| Formula | Space group | Theory | Result |
|---|---|---|---|
| Cu₂SiSe₂S | Cmc2₁ | GW (G0W0@r2SCAN) | QP weight at the VBM 0.72; Z_CBM 0.78 |
| double perovskite NbLa₂LiO₆ | - | GW (G0W0@r2SCAN) | QP weight at the VBM 0.76; Z_CBM 0.80 |
| AlCdCuTe₃ | Cm | GW (G0W0@r2SCAN) | QP weight at the VBM 0.74; Z_CBM 0.79 |
| SnCdCu₂Te₂Se₂ | Fmm2 | GW (G0W0@HSE06) | QP weight at the VBM 0.73; Z_CBM 0.76 |
| SnNiMgO₄ | Imma | GW (G0W0@r2SCAN) | QP weight at the VBM 0.73; Z_CBM 0.83 |
| RuNiZr₂Sb₂ | I4̄2d | GW (G0W0@r2SCAN) | QP weight at the VBM 0.76; Z_CBM 0.74 |
| InAgTeSe | Cc | GW (G0W0@r2SCAN) | QP weight at the VBM 0.74; Z_CBM 0.77 |
| In₂AgAsS₂ | I4̄m2 | GW (G0W0@HSE06) | QP weight at the VBM 0.77; Z_CBM 0.80 |
| AgGeSbO₅ | C2/c | GW (G0W0@r2SCAN) | QP weight at the VBM 0.78; Z_CBM 0.83 |
| In₃CuP₂Te₂ | P4̄m2 | GW (G0W0@r2SCAN) | QP weight at the VBM 0.69; Z_CBM 0.73 |
| LaYO₃ (lanthanum yttriate) | Imma | GW (G0W0@r2SCAN) | QP weight at the VBM 0.76; Z_CBM 0.82 |
| Ni₃NbMg₂Sb₃ | Cc | GW (G0W0@r2SCAN) | QP weight at the VBM 0.72; Z_CBM 0.70 |
| half-Heusler NiTbSb | F4̄3m | GW (G0W0@r2SCAN) | QP weight at the VBM 0.77; Z_CBM 0.71 |
| HfCu₂Ba₂Se₅ | C2/m | GW (G0W0@HSE06) | QP weight at the VBM 0.77; Z_CBM 0.79 |
| Ag2ZnIn2S5 | Cm | GW (G0W0@r2SCAN) | QP weight at the VBM 0.75; Z_CBM 0.79 |
| SnAg₂BaSe₄ | I222 | GW (G0W0@r2SCAN) | QP weight at the VBM 0.77; Z_CBM 0.79 |
| BaZnPF | P4/nmm | GW (G0W0@r2SCAN) | QP weight at the VBM 0.77; Z_CBM 0.80; computed E_gap with SO coupling 1.47 eV; computed smallest same-k valence-to-conduction gap with SOC 1.47 eV |
| Cu₂SiO₃ | Imm2 | GW (G0W0@r2SCAN) | QP weight at the VBM 0.67; Z_CBM 0.75 |
| NbCuO₃ | P2₁/c | GW (G0W0@r2SCAN) | QP weight at the VBM 0.61; Z_CBM 0.74 |
| ScCuSrTe₃ | Cmcm | GW (G0W0@r2SCAN) | QP weight at the VBM 0.75; Z_CBM 0.73 |
| Ag5SbS4 | Cmc21 | GW (G0W0@r2SCAN) | QP weight at the VBM 0.75; Z_CBM 0.78 |
| Cu₂CaS₂ | P3̄m1 | GW (G0W0@r2SCAN) | QP weight at the VBM 0.73; Z_CBM 0.80 |
| CuSiAsS | R3m | GW (G0W0@r2SCAN) | QP weight at the VBM 0.72; Z_CBM 0.77 |
| AlZn₂CuTe₄ | I4̄2m | GW (G0W0@r2SCAN) | QP weight at the VBM 0.75; Z_CBM 0.79 |
| chalcopyrite copper indium ditelluride | - | GW (G0W0@r2SCAN) | QP weight at the VBM 0.71; Z_CBM 0.75 |
| AlGaCu₂Se₂S₂ | C2 | GW (G0W0@r2SCAN) | QP weight at the VBM 0.72; Z_CBM 0.79 |
| La₃SbO₃ | C2/m | GW (G0W0@r2SCAN) | QP weight at the VBM 0.76; Z_CBM 0.77 |
| Cu2HgSiTe2S2 | C2 | GW (G0W0@r2SCAN) | QP weight at the VBM 0.70; Z_CBM 0.74 |
| Cu2HgSiSe3S | Cm | GW (G0W0@r2SCAN) | QP weight at the VBM 0.67; Z_CBM 0.72 |
| La₂Si₃O₉ | P6₃/m | GW (G0W0@r2SCAN) | QP weight at the VBM 0.79; Z_CBM 0.84 |